substrate-free (11-20) slab of 8 cation planes cut from hexagonal La2O3 (space group P-3m1), indexed on a 3.9 × 3.9 × 6.1 Å cell, with 2 H2O taken up on each face per 41 Å² cell; r²SCAN+rVV10 (remark: not checked against measurements; sensitive to the arrangement of H; the k-mesh can miss a band edge); E_vac − E_VBM averaged over both surfaces 4.88 eV; EA (average of both surfaces) 0.89 eV; computed band gap (counting any surface states) 3.99 eV
free-standing (001) slab of polar orthorhombic (Pca21) ZrO2 with 6 cation layers, polar axis c, 1×2 cell, with 2 × (OH⁻ added on the positive face and H⁺ added on the negative face), doped with 1 Ba for Zr and 1 O vacancy per 53 Å² cell, dopants in the outermost cation layer at the polarization's positive face; r²SCAN+rVV10 (remark: not checked against measurements; includes a lasting rearrangement of the host; sensitive to the arrangement of H; the k-mesh can miss a band edge); surface ionization energy at the positive end of the polarization 6.75 eV; ionization potential (IP) of the negative polar face 5.54 eV; electron affinity (EA) on the face with positive polarisation charge 2.91 eV; Eea (negatively polarised face) 1.70 eV; computed band gap (counting any surface states) 3.84 eV
free-standing wurtzite (P6_3mc) ZnO(0001) slab with 10 cation layers, 2×2 cell, with 2 × (F⁻ added on the positive face and H⁺ added on the negative face) per 36 Å² cell; one-shot HSE06 on r²SCAN+rVV10 orbitals and geometries (remark: this method missed its lab check; sensitive to the arrangement of H; the k-mesh can miss a band edge); E_vac − E_VBM(bulk) at the positive polar surface 8.20 eV; bulk-referenced ionization potential of the negatively polarized surface 5.72 eV
free-standing (100) slab of polar orthorhombic (Pca21) ZrO2 with 6 cation layers, polar axis c, 1×2 cell, bare, doped with 2 Dy for Zr and 1 O vacancy per 51 Å² cell, dopants in the outermost cation layer; r²SCAN+rVV10 (remark: not checked against measurements; the doped film is only metastable; the k-mesh can miss a band edge; 4f levels left out); IE (dopant-side face) 6.55 eV; ionization energy I of the face farther from the dopants 7.58 eV; dopant-side electron affinity 2.53 eV; EEA at the face opposite the dopant side 3.57 eV; computed band gap (counting any surface states) 4.01 eV
a free-standing (101) film of 6 cation layers cut from tetragonal (P42/nmc) ZrO2, indexed on a 3.6 × 3.6 × 5.2 Å cell, with 2 H2O taken up on each face, doped with 1 Sr for Zr and 1 O vacancy per 45 Å² cell, dopants in the outermost cation layer; one-shot HSE06 on r²SCAN+rVV10 orbitals and geometries (remark: not checked against measurements; sensitive to the arrangement of H; the k-mesh can miss a band edge); IE (dopant-side face) 6.53 eV; ionization energy I of the face farther from the dopants 7.67 eV; dopant-side electron affinity 0.67 eV; EEA at the face opposite the dopant side 1.81 eV; computed band gap (counting any surface states) 5.86 eV
antipolar o-HfO2 (010) film (Pbca, freestanding, 6 cation layers thick), indexed on a 10.0 × 5.2 × 5.0 Å cell, with 2 × (O replaced by NH) on each face per 50 Å² cell; r²SCAN+rVV10 (remark: not checked against measurements; sensitive to the arrangement of H; the k-mesh can miss a band edge); E_vac − E_VBM averaged over both surfaces 6.74 eV; EA (average of both surfaces) 2.99 eV; computed band gap (counting any surface states) 3.75 eV
free-standing GeO2(001) (α-PbO2-type parent phase, Pbcn, No. 60, thickness of 6 cation layers), indexed on a 4.3 × 5.3 × 4.8 Å cell, 2×1 cell, with 2 HF taken up on each face per 46 Å² cell; r²SCAN+rVV10 (remark: not checked against measurements; sensitive to the arrangement of H; the k-mesh can miss a band edge); E_vac − E_VBM averaged over both surfaces 8.35 eV; EA (average of both surfaces) 5.80 eV; computed band gap (counting any surface states) 2.55 eV
free-standing (100) slab of polar orthorhombic (Pca21) ZrO2 with 6 cation layers, polar axis c, 1×2 cell, bare, doped with 1 La for Zr and 1 F for O per 51 Å² cell, dopants in the middle layers; one-shot HSE06 on r²SCAN+rVV10 orbitals and geometries (remark: not checked against measurements; the k-mesh can miss a band edge); depth of the valence band maximum below the higher of the two surface vacuum levels 8.34 eV; depth of the valence band maximum below the lower of the two surface vacuum levels 8.06 eV; E_vac − E_CBM at the surface with the higher vacuum level 3.31 eV; electron affinity relative to the lower of the film's two vacuum levels 3.03 eV; computed band gap (counting any surface states) 5.03 eV